Calculated properties

Compound	Symmetry	Case	Theory	Result
Ti6In2O	C2/m	(22-1) surface	DFT (r2SCAN)	surface formation energy 1.6 J/m²
RhZrSb	F-43m, no. 216	-	r²SCANh	formation energy per atom -1.3 eV per atom
MnGe	P63/mmc	-	DFT (r2SCAN)	formation energy per atom -0.1 eV per atom
pyrochlore bismuth platinate	-	-	DFT (r2SCAN)	crystal density 10.79 g cm⁻³; energy relative to competing phases 11 meV atom⁻¹; cohesive energy per atom 4.23 eV per atom